First-principles data

## CdPb4Se5 [I4/mmm, No. 139], lattice parameters set to CdSn4Se5 values
HSE12s results
calculated Eg: 0.57 eV

## Ni2AgSn [Ama2, No. 40]
HSE results
formation enthalpy: 0.03 eV atom⁻¹

## Ti4PtNiAl6 [Imm2]
LDA results
remark: doubtful: it includes the strain energy of another functional's geometry
formation enthalpy: -0.55 eV atom⁻¹

## Sr2MgS3 [P-3m1]
HSE results
calculated minimum vertical band gap: 4.093 eV
Voigt–Reuss–Hill shear modulus: 32.63 GPa
Young's modulus (Voigt–Reuss–Hill average): 82.46 GPa
elastic stiffness coefficient c11: 95.00 GPa
elastic stiffness coefficient c12: 42.33 GPa
elastic stiffness coefficient c13: 36.08 GPa